Calculated properties

At the r2SCAN+rVV10 level, AuTlBr₂Cl₂ (C2/c) shows an electrons per atom (filled shells, Tl 6s) of 2.0, a band centre from the valence band top (filled shells, Tl 6s) of -2.81 eV, an electrons per atom (filled shells, Tl 6p) of 0.8, an electrons per atom (filled shells, Au 5d) of 9.1, a band centre from the valence band top (filled shells, Au 5d) of -3.80 eV and an electrons per atom (filled shells, Br 4p) of 5.3.
According to r²SCAN, Nb₃Mg₅La₇BaO₂₄ (P1) has an electrons per atom (filled shells, Nb 4d) of 2.5, a band centre from the valence band top (filled shells, Nb 4d) of -3.81 eV, an electrons per atom (filled shells, O 2p) of 5.0 and a band centre from the valence band top (filled shells, O 2p) of -2.02 eV.
According to r²SCAN, Pt₂CaB (P6₂22) has an electrons per atom (filled shells, Pt 5d) of 9.0, a band centre from the Fermi level (filled shells, Pt 5d) of -3.46 eV, an electrons per atom (filled shells, B 2p) of 2.6 and a band centre from the Fermi level (filled shells, B 2p) of -4.13 eV.
According to r²SCAN, Sn₄Ag₄Ba₃ (Immm) has an electrons per atom (filled shells, Sn 5p) of 3.5 and a band centre from the Fermi level (filled shells, Sn 5p) of -1.82 eV.
At the r²SCAN level, Ir₂Gd₅ (C2/c) shows an electrons per atom (filled shells, Gd 5d) of 2.1, a band centre from the Fermi level (filled shells, Gd 5d) of -1.96 eV, an electrons per atom (filled shells, Gd 4f) of 7.0, a band centre from the Fermi level (filled shells, Gd 4f) of -5.38 eV, an electrons per atom (filled shells, Ir 5d) of 8.0 and a band centre from the Fermi level (filled shells, Ir 5d) of -2.78 eV.
At the r²SCAN level, Zn₃PdLa₂ (Fmmm) shows an electrons per atom (filled shells, La 5d) of 2.6, a band centre from the Fermi level (filled shells, La 5d) of -2.01 eV, an electrons per atom (filled shells, La 4f) of 0.2, a band centre from the Fermi level (filled shells, La 4f) of -1.44 eV, an electrons per atom (filled shells, Pd 4d) of 9.3 and a band centre from the Fermi level (filled shells, Pd 4d) of -3.13 eV.
According to r²SCAN, half-Heusler SnPtTi (F-43m) has an electrons per atom (filled shells, Ti 3d) of 2.8, a band centre from the valence band top (filled shells, Ti 3d) of -1.69 eV, an electrons per atom (filled shells, Pt 5d) of 8.9, a band centre from the valence band top (filled shells, Pt 5d) of -3.99 eV, an electrons per atom (filled shells, Sn 5s) of 1.4 and a band centre from the valence band top (filled shells, Sn 5s) of -7.69 eV.
According to r2SCAN+rVV10, Y4SnTe2S (Imma) has an electrons per atom (filled shells, Te 5s) of 1.6, a band centre from the Fermi level (filled shells, Te 5s) of -12.55 eV, an electrons per atom (filled shells, Te 5p) of 4.5, a band centre from the Fermi level (filled shells, Te 5p) of -4.19 eV, an electrons per atom (filled shells, S 3p) of 4.7 and a band centre from the Fermi level (filled shells, S 3p) of -5.25 eV.
According to r2SCAN+U, RuMnLi₃O₆ (C2) has an electrons per atom (filled shells, Mn 3d) of 4.8, a band centre from the valence band top (filled shells, Mn 3d) of -4.23 eV, an electrons per atom (filled shells, Ru 4d) of 5.6, a band centre from the valence band top (filled shells, Ru 4d) of -4.23 eV, an electrons per atom (filled shells, O 2p) of 5.0 and a band centre from the valence band top (filled shells, O 2p) of -3.08 eV.
At the r2SCAN+rVV10 level, NaGeCl3 (P21/c) shows an electrons per atom (filled shells, Ge 4s) of 1.9, a band centre from the valence band top (filled shells, Ge 4s) of -5.48 eV, an electrons per atom (filled shells, Ge 4p) of 1.6, an electrons per atom (filled shells, Cl 3p) of 5.5 and a band centre from the valence band top (filled shells, Cl 3p) of -2.48 eV.
At the r²SCAN level, AlRuCe (Pnma) shows an electrons per atom (filled shells, Ce 5d) of 2.5, a band centre from the Fermi level (filled shells, Ce 5d) of -2.59 eV, an electrons per atom (filled shells, Ce 4f) of 1.1, a band centre from the Fermi level (filled shells, Ce 4f) of -1.16 eV, an electrons per atom (filled shells, Ru 4d) of 7.4 and a band centre from the Fermi level (filled shells, Ru 4d) of -2.36 eV.
According to r2SCAN+rVV10, C₁₀H₂₂O₂ (P2₁/c) has an electrons per atom (filled shells, C 2p) of 3.1, a band centre from the valence band top (filled shells, C 2p) of -3.83 eV, an electrons per atom (filled shells, H 1s) of 0.7, a band centre from the valence band top (filled shells, H 1s) of -4.24 eV, an electrons per atom (filled shells, O 2p) of 4.8 and a band centre from the valence band top (filled shells, O 2p) of -3.19 eV.